Within r²SCAN with HSE06 band edges, Te on As's site in Ti2Ru3As2 [R3m] (site 3a at 0 0 0.74) (remark: further charges may be stable) is found to have a transition level above valence band (+1/0) of 0.89 eV and a transition level below conduction band (+1/0) of 0.00 eV.
The $\mathrm{O_{i}}$ defect in C-type Y$_{2}$O$_{3}$ was studied in r²SCAN with HSE06 band edges, where its transition level above valence band (+1/0) equals 0.78 eV, its transition level below conduction band (+1/0) equals 4.87 eV, its transition level above valence band (0/-2) equals 1.93 eV and its transition level below conduction band (0/-2) equals 3.72 eV.